Q: What does ωB97M-V/SMD//B3LYP-D4 give for the aqueous cleavage of the Si-O bond of Si(OH)3-OSiH3 (a cluster model of SiO2) by NH2OH (by its O) (3 further explicit waters, etchant at 1 mol/L, associative path) (remark: this method missed its lab check)?
A: The electronic energy of the reactant complex relative to the isolated reactants is -51.5 kJ mol⁻¹, the electronic energy of the first saddle point (Si–O bond formation) measured from the separated reactants is -19.9 kJ mol⁻¹, the ΔE_elec of the first intermediate (adduct) vs. separated reactants is -41.8 kJ mol⁻¹, the electronic energy of the second transition state (hydrogen transfer) with respect to the isolated reactants is 19.1 kJ mol⁻¹, the electronic energy of the addition intermediate Int2 relative to the separated-reactant asymptote is 16.1 kJ mol⁻¹ and the ΔE(TS3, Si–O cleavage) relative to isolated reactants is 14.7 kJ mol⁻¹.

Q: What does PBE0-D3(BJ)//ωB97X-D3(BJ) give for a ligand-transfer intermediate in the gas-phase reaction ZnCl2 + BH3 → ZnHCl + BH2Cl (singlet spin state, old bonds retained alongside the new) (remark: not checked against measurements)?
A: The relative enthalpy ΔH at 298 K (isolated reactants taken as zero) is -72.3 kJ mol⁻¹.

Q: What does rev-vdW-DF2//r²SCAN+rVV10 give for an inhibitor layer of 1-octanethiol (bound by OctSH → C8H17S* + ½ H2) on bare Ru(0001) surface (surface cell area 1.57 nm²) (remark: r2SCAN+rVV10 missed its lab check on layers' densities and losses)?
A: The mean reaction energy of the molecules added between 0 and 0.6 per nm² is -3.05 eV, the mean reaction energy of the molecules added between 0.6 and 1.3 per nm² is -3.06 eV, the mean reaction energy of the molecules added between 1.3 and 1.9 per nm² is -2.69 eV, the mean reaction energy of the molecules added between 1.9 and 2.5 per nm² is -1.98 eV, the mean reaction energy of the molecules added between 2.5 and 3.2 per nm² is -2.64 eV and the mean reaction energy of the molecules added between 3.2 and 3.8 per nm² is -2.60 eV.

Task: estimate the DFT-r2SCAN result for F trapped at a vacancy in W (space group Im-3m) (vacancies in equilibrium, under 1 bar each of HF and H2, if no compound forms) (remark: not checked against measurements).
Answer: log10 of the fluorine solubility (atoms per host atom) at 100 °C -70.7, log10 of the fluorine solubility (atoms per host atom) at 400 °C -40.6 and log10 of the fluorine solubility (atoms per host atom) at 800 °C -26.6

Task: estimate the r²SCAN+rVV10 result for the reaction Mo(NMe2)4 → Mo(NMe2)3* + NMe2* (Mo(NMe2)4 = tetrakis(dimethylamido)molybdenum) on bare Cu(111) surface (surface cell area 0.88 nm²) (remark: crowded by its periodic images; the saddle may be that of another motion).
Answer: Bader partial charge on the reacting Cu atom in the transition-state structure 0.23 e, Bader partial charge on the reacting Mo atom in the transition-state structure 1.64 e and Bader partial charge on the reacting N atom in the transition-state structure -1.10 e

Task: estimate the rev-vdW-DF2 result for CH3NH2 on the Ru/Si-terminated CsCl-type RuSi(110) surface (remark: this method missed its lab check on binding energies).
Answer: harmonic free energy of adsorption at 10 Pa and 200 °C 0.11 eV, harmonic free energy of adsorption at 10 Pa and 300 °C 0.36 eV and harmonic free energy of adsorption at 10 Pa and 400 °C 0.60 eV

Task: estimate the HSE06 on r²SCAN geometries result for Ni diffusing by the vacancy mechanism in dititanium nitride (space group P42/mnm) (substituting for Ti, as a complex with a vacant Ti site) (remark: not checked against measurements; a hybrid on so coarse a k-mesh is unreliable in a metal; activation energies built on it missed their lab check).
Answer: 3D migration barrier 2.44 eV

Q: What does ωB97M-V//PBE0-D3(BJ) give for the gas-phase reaction BH2(OiPr) → BH3 + Me2CO (remark: not checked against measurements)?
A: The ΔH_rxn at 298 K is 204.2 kJ mol⁻¹, the Gibbs free energy of reaction at 298 K and 1 bar is 157 kJ mol⁻¹, the Gibbs free energy of reaction at 500 K and 1 bar is 125 kJ mol⁻¹ and the Gibbs free energy of reaction at 700 K and 1 bar is 93 kJ mol⁻¹.

Task: estimate the r²SCAN + Boltzmann transport with a constant mean free path result for BaZn2 (space group C2/c) (structure relaxed with r2SCAN, axes chosen so that a > b > c) (remark: not checked against measurements; in the main functional it relaxed into a higher symmetry).
Answer: orbital MR (B ⊥ I, Bλ = 100 T nm, three-axis average) 3.9 %, orbital MR (B ⊥ I, Bλ = 1000 T nm, three-axis average) 84 %, longitudinal orbital MR (three-axis average, field × mean free path = 100 T nm) 1.9 % and longitudinal orbital MR (three-axis average, field × mean free path = 1000 T nm) 26 %

Q: What does DFT-PBEsol give for Ti-doped tetragonal Hf0.5Zr0.5O2 (P42/nmc) with 6.25% of the cation sites substituted (Hf15Zr15Ti2O64 SQS supercell, one configuration, matched to the polar phase's (111) plane at +3% biaxial strain, own lowest-energy orientation) (remark: the same calculation in r2SCAN+rVV10 missed its lab check; the tetragonal cell is distorted, and is tetragonal only on average)?
A: The mean static dielectric constant at fixed strain is 41.1, the static ε^S_33 in the film frame, fourfold axis at ~55° to the film normal is 28.6, the minimum principal static dielectric constant (clamped, constant strain) is 18.8, the intermediate principal value of the clamped static dielectric tensor is 31.3 and the highest principal component of the static clamped-strain permittivity is 73.1.

Q: What does DFT-HSE06 give for a missing silicon atom near the interface of pseudomorphic Si0.75Ge0.25 on Si(001) (3.4 Å into the Si0.75Ge0.25 from interface 1, site bonded to 4 Si) (remark: one site in one model; this method missed its lab check)?
A: The Fermi-contact term A_iso for Si-29, atom of highest spin density, q = -1 is -471.0 MHz.

Task: estimate the r²SCAN ΔSCF result for a Ga atom (neighbours O at 1.90, 1.94, 1.98 and 1.98 Å; H at 1.61 Å; nearest metal In at 2.97 Å; 1.61 Å from the defect) at an O vacancy holding one H (charge -1; as H on metal; the missing O was bonded to 2 In, 1 Ga and 1 Zn; nearest metals In at 2.1 Å, Ga at 2.1 Å, Zn at 2.2 Å, In at 2.3 Å and Zn at 3.3 Å) in InGaZnO4 in the amorphous state (remark: not checked against measurements; a learned potential made the glass; it may ionize in a larger cell; metals trap two of the electrons, and in HSE06 such forms are almost never as stable as charge +1; without the cell's charged background, about 0.2 eV higher per unit of positive charge).
Answer: Ga 2p core-level binding energy shift relative to the Ga average in the defect-free film 0.22 eV

Task: estimate the r²SCAN+rVV10 result for an F atom (bonded to Si of the surface; one of 2 alike) of reacted SF6 (split into F4S (with no bond to the surface) and 2 × F (on Si)) on Si(100)(2×1) with 0.5 ML OH and 0.5 ML H paired on each dimer, with OH confined to one side of the row (surface concentration Γ = 0.85 nm⁻²) (remark: other products may be lower).
Answer: F(adsorbate)-Si(surface) bond distance 1.61 Å and height z (z = 0 at the top heavy atom of the adsorbate-free surface) 0.1 Å

Task: estimate the rev-vdW-DF2 result for single Ga adatom on a free-standing pristine 1H-NbS2 monolayer (TS for passing through the sheet).
Answer: deformation energy of the sheet 4.86 eV

Q: What does TASK on r²SCAN geometries give for Ge-doped InAs (F-43m, 2.8×10²⁰ cm⁻³, 1.56% of In sites substituted) (periodically repeated neutral impurity, at the pure host's r2SCAN+rVV10 lattice constants, SOC not included) (remark: not checked against measurements)?
A: The number of free electrons per dopant atom is 1.

Task: estimate the DFT-HSE06 result for Cr on Mo's site beside O on S's site in free-standing monolayer 2H-MoS2 (remark: such sites, shapes and spins missed their lab check).
Answer: nearest-neighbour Cr–O distance in charge state +1 1.95 Å, atomic charge of Cr by Bader partitioning, total charge +1 1.33 e, nearest-neighbour O–Cr distance in charge state +1 1.95 Å, atomic charge of O by Bader partitioning, total charge +1 -1.08 e, nearest-neighbour Cr–O distance in charge state 0 1.98 Å and atomic charge of Cr by Bader partitioning, total charge 0 1.32 e